Calculated properties

DFT-r2SCAN predicts that ZrNbO₄F (P222₁) has a largest longitudinal e of 0.05 C/m², a largest longitudinal d of 0.4 pC/N, a largest shear d of 2.0 pC/N, a size of hydrostatic d of 0.0 pC/N, a largest longitudinal g of 2.0 mV m/N and a largest thickness coupling k2 of 0.0 %. DFT-r2SCAN predicts that RbBe2F5 (C2) has a largest longitudinal e of 0.15 C/m², a largest longitudinal d of 2.7 pC/N, a largest shear d of 4.4 pC/N, a largest longitudinal g of 68.9 mV m/N, a largest thickness coupling k2 of 1.0 % and a largest shear thickness coupling k2 of 1.0 %. r2SCAN+rVV10 and r2SCAN gives Ag₃VSe₄ (P4̄3m) a largest longitudinal e of 0.13 C/m², a largest longitudinal d of 14.5 pC/N, a largest shear d of 25.1 pC/N, a size of hydrostatic d of 0.0 pC/N, a largest longitudinal g of 229 mV m/N and a largest thickness coupling k2 of 0.9 %. r2SCAN+rVV10 and r2SCAN predicts that Li₂In₂GeSe₆ (Cc) has a largest longitudinal e of 0.28 C/m², a largest longitudinal d of 8.7 pC/N, a largest shear d of 14.1 pC/N, a size of hydrostatic d of 2.8 pC/N, a largest longitudinal g of 93.7 mV m/N and a largest thickness coupling k2 of 1.8 %. DFT-r2SCAN predicts that Ca₂TiO(PO₄)₂ (Cc) has a largest longitudinal e of 1.91 C/m², a largest longitudinal d of 16.9 pC/N, a largest shear d of 18.1 pC/N, a size of hydrostatic d of 12.0 pC/N, a largest longitudinal g of 51.2 mV m/N and a largest thickness coupling k2 of 6.7 %. r2SCAN+U and HSE06 predicts that CaMnTeO6 (P312) has a largest longitudinal e of 0.26 C/m², a largest longitudinal d of 1.8 pC/N, a largest shear d of 3.6 pC/N, a size of hydrostatic d of 0.0 pC/N, a largest longitudinal g of 16.3 mV m/N and a largest thickness coupling k2 of 0.2 %. DFT-r2SCAN predicts that BaSrZn₂F₈ (I4̄) has a largest longitudinal e of 0.25 C/m², a size of hydrostatic d of 0.0 pC/N, a largest longitudinal g of 69.7 mV m/N, a largest thickness coupling k2 of 0.7 % and a largest clamped film e31f of 0.40 C/m². DFT-r2SCAN predicts that orthorhombic arsenic(V) oxide has a largest longitudinal e of 0.05 C/m², a largest longitudinal d of 0.3 pC/N, a largest shear d of 1.6 pC/N, a size of hydrostatic d of 0.0 pC/N, a largest longitudinal g of 4.3 mV m/N and a largest thickness coupling k2 of 0.0 %. r2SCAN+U and HSE06 gives Mg₂CoF₆ (R3) a largest longitudinal e of 0.10 C/m², a largest longitudinal d of 1.6 pC/N, a largest shear d of 4.2 pC/N, a size of hydrostatic d of 0.4 pC/N, a largest longitudinal g of 38.7 mV m/N and a largest thickness coupling k2 of 0.2 %. DFT-r2SCAN predicts that indium niobate (Pnc2) has a largest longitudinal e of 2.09 C/m², a largest longitudinal d of 14.1 pC/N, a largest shear d of 34.2 pC/N, a size of hydrostatic d of 5.1 pC/N, a largest longitudinal g of 65.1 mV m/N and a largest thickness coupling k2 of 8.9 %. DFT-r2SCAN gives Lu₁₁Y₅O₂₄ (C2) a largest longitudinal e of 0.03 C/m², a largest longitudinal d of 0.1 pC/N, a largest shear d of 0.3 pC/N, a size of hydrostatic d of 0.1 pC/N, a largest longitudinal g of 1.1 mV m/N and a largest thickness coupling k2 of 0.0 %. DFT-r2SCAN predicts that TiRhAs (F4̄3m) has a largest longitudinal e of 0.50 C/m², a largest longitudinal d of 3.3 pC/N, a largest shear d of 5.7 pC/N, a size of hydrostatic d of 0.0 pC/N, a largest longitudinal g of 14.8 mV m/N and a largest thickness coupling k2 of 0.4 %. DFT-r2SCAN gives SrAu₂F₈ (I422) a largest longitudinal e of 0.00 C/m², a largest longitudinal d of 0.0 pC/N, a largest shear d of 0.9 pC/N, a size of hydrostatic d of 0.0 pC/N, a largest longitudinal g of 0.0 mV m/N and a largest thickness coupling k2 of 0.0 %. DFT-r2SCAN predicts that lithium phosphate monobasic (Pna2₁) has a largest longitudinal e of 0.28 C/m², a largest longitudinal d of 4.3 pC/N, a largest shear d of 7.6 pC/N, a size of hydrostatic d of 5.0 pC/N, a largest longitudinal g of 95.1 mV m/N and a largest thickness coupling k2 of 2.5 %. r2SCAN+rVV10 and r2SCAN predicts that La₃Au₃Bi₄ (I4̄3d) has a largest longitudinal e of 0.45 C/m², a largest longitudinal d of 5.5 pC/N, a largest shear d of 9.5 pC/N, a size of hydrostatic d of 0.0 pC/N, a largest longitudinal g of 18.1 mV m/N and a largest thickness coupling k2 of 0.5 %. r2SCAN+rVV10 and r2SCAN predicts that γ-indium monoselenide has a largest longitudinal e of 0.05 C/m², a largest longitudinal d of 1.7 pC/N, a largest shear d of 4.1 pC/N, a size of hydrostatic d of 0.4 pC/N, a largest longitudinal g of 20.0 mV m/N and a largest thickness coupling k2 of 0.1 %.